Calculated properties

Ba₃ZnO₄ (barium zinc oxide) (R3̄c); r²SCAN; density: 6.02 g/cm³; energy above competing phases: 28 meV/atom; cohesive energy: 4.86 eV/atom
Mo2CdC (P63/mmc); r²SCAN; formation energy: 0.1 eV/atom
CaGa₂S₄ (calcium gallium sulfide) (Fddd); r2SCANh; theoretical band gap: 3.9 eV [experimental value: band gap 4.2 eV (orthorhombic)]
GeSiO4 (C2221); r²SCAN; formation energy: -2.4 eV/atom
Ti₂Se (titanium selenide) (Pnnm); r2SCAN+rVV10; formation energy: -1.0 eV/atom
CaGa2As2 (P2/m); HSE06; theoretical band gap: 1.0 eV
lithium niobate-type MgO₃Ti; r²SCAN; lattice thermal conductivity in its best direction at 300 K by the Boltzmann equation in r2SCAN: 12.60 W/(m K)
ScGaO₃ (scandium gallium oxide) (P6₃cm); Boltzmann equation in r2SCAN; share of the lattice thermal conductivity that is tunnelling between modes in r2SCAN at 300 K: 6.24 %; ratio of the best direction's lattice thermal conductivity to the worst's at 300 K by the Boltzmann equation in r2SCAN: 1.04; lattice thermal conductivity in its worst direction at 300 K by the Boltzmann equation in r2SCAN: 12.78 W/(m K); mean width of the phonons, as a share of their frequency, in r2SCAN at 300 K: 1.7 %; mean lattice thermal conductivity at 300 K by the Boltzmann equation in r2SCAN: 12.94 W/(m K)
Dy2Fe15Co2C (C2/m); r²SCAN; volume: 13 Å³/atom
Ba2MgSn6 (P-3m1); r²SCAN; bulk modulus: 41 GPa
intermetallic Sc₅In (Cmcm); PBEsol; shear modulus: 36 GPa; Young's modulus: 91 GPa
Lu2MgSe4 (Fd-3m), (111) surface; r2SCAN+rVV10; surface energy: 0.9 J/m2
As₂CoO₆ (P3̄1m), temperature: 300; Boltzmann equation in the hybrid HSE06 (remark: without scattering by spins); mean lattice thermal conductivity at 300 K by the Boltzmann equation in HSE06: 19.22 W/(m K); lattice thermal conductivity in its worst direction at 300 K by the Boltzmann equation in HSE06: 10.69 W/(m K); ratio of the best direction's lattice thermal conductivity to the worst's at 300 K by the Boltzmann equation in HSE06: 2.20
CoNbSn half-Heusler; AMSET without the carriers' screening of phonons (r2SCAN's bands fitted to HSE06's, with spin-orbit coupling); mobility of holes at 600 K by AMSET: 24 cm²/(V s); peak power factor with holes at 600 K by AMSET: 128.5 μW/(cm K²); Seebeck coefficient with 10¹⁹ holes per cm³ at 600 K by AMSET: 594 μV/K; peak figure of merit with holes at 600 K for an assumed lattice: 2.74; mobility of holes at 600 K by AMSET along the second-best axis: 24 cm²/(V s); rate at which polar phonons scatter holes in the pure crystal at 600 K: 58.6 per ps
Hg2Ge2AsP3 (C2); r²SCAN; density: 6.42 g/cm³; energy above competing phases: 22 meV/atom; cohesive energy: 2.72 eV/atom
Lu2WO6 (P2/c), temperature: 300; HSE06; lattice thermal conductivity in its best direction at 300 K by the Boltzmann equation in HSE06: 5.06 W/(m K); mean lattice thermal conductivity with one isotope of each element at 300 K by the Boltzmann equation in HSE06: 4.51 W/(m K); share of the heat-carrying phonons' scattering that is by four-phonon collisions at 300 K by the Boltzmann equation in HSE06: 4.8 %; free path beyond which half of the heat is carried at 300 K by the Boltzmann equation in HSE06: 45.6 nm; lattice thermal conductivity along a at 300 K by the Boltzmann equation in HSE06: 4.36 W/(m K); lattice thermal conductivity along b at 300 K by the Boltzmann equation in HSE06: 5.06 W/(m K)